When Ac1 O6 Sc1 Te1 in P312, #149 (-2% [0001] uniaxial strain) is calculated with r2SCAN, the min. optical phonon freq. at Γ (imag. as negative) is 85.19 cm-1.
We ran HSE06 on Ge1 Si2 Sn1 in Cc, #9 (-2% [001] uniaxial strain) and found that its min. optical phonon freq. at Γ (imag. as negative) is 78.26 cm-1.